First-principles data

Compound & Symmetry & Functional & Magnetic anisotropy constant [MJ/m³] & Magnetic anisotropy energy [meV per magnetic atom] & Magnetic anisotropy field [T] & Magnetic hardness parameter & Bound on the energy product [kJ/m³] \\
\hline
Mn2Ni5Pt & Pbam & r²SCAN+SOC & 0.54 & 0.045 & 0.99 & 0.60 & 367 \\